First-principles data

[DFT-LDA] AgCuBr6 (P312) (remark: doubtful: it includes the strain energy of another functional's geometry): formation energy = -0.37 eV/atom
[DFT (PBEsol)] Pb3Zn3S4Te2 (P3m1): calculated band gap = 0.00 eV
[r2SCAN meta-GGA] IrCo2NiGa4 (R-3m): bulk modulus = 183 GPa
[PET-OMat-S (machine-learned potential)] BaNiO3 (P63mc), +1% biaxial strain in the (10-10) plane (remark: doubtful): energy relative to the unstrained cell = 1.624 meV/atom, mean in-plane stress, positive in tension = 1.780 GPa
[DFT (PBEsol)] In2Al4P5Sb (P3m1): volume = 23.4 Å³/atom
[r2SCAN meta-GGA] ordered Rb0.5K0.5PbP (P3m1): formation energy = -0.40 eV/atom
[rMS-RPBEl] ordered TiSi1.25Ge0.75 (Cm), lattice fixed to that of Zr4Si5Ge3: density of states within about 0.4 eV of the Fermi level = 0.418 states/eV per atom
[TM] MnMoF6 (P63/mmc): net magnetic moment = 0.86 μB/atom